Within B3LYP-D4/C-PCM with no outer waters, [Co(OH)4(H2O)2]⁻(aq) (six-coordinate octahedral, total spin 0) is found to have a shortest bond length from Co to hydroxide of 1.874 Å, a longest bond length from Co to hydroxide of 1.912 Å and a bond length from Co to water of 2.033 Å.